Simulation summary

| Formula | Case | Theory | Remark | Result |
|---|---|---|---|---|
| the reaction MoOCl4* → MoOCl3* + Cl* on Mo(110) precovered with 3.6 C2H5 per nm² | 1.12 nm² cell | harmonic transition-state theory on RPBE//rev-vdW-DF2 | the layer rearranges into a higher form than its reference, and a lower one may exist; an adsorbed state may be short-lived; it may split as it lands; may be too fast, as any rise to the separated fragments isn't counted | log10 k_fwd (s⁻¹) at 200 °C 12.8; log10 k_fwd (s⁻¹) at 300 °C 12.8; log10 k_fwd (s⁻¹) at 400 °C 12.8 |
| CH2N(a) → HCN(a) + H(a) on the Ru(0001) facet | - | harmonic transition-state theory on optB88-vdW//rev-vdW-DF2 | the same calculation in rev-vdW-DF2 missed its lab check on barriers | log10 k_fwd (s⁻¹) at 200 °C 3.7; log10 k_fwd (s⁻¹) at 300 °C 5.4; log10 k_fwd (s⁻¹) at 400 °C 6.6; log10 of the reverse reaction rate per site in s⁻¹ at unit coverages and 300 °C 5.9 |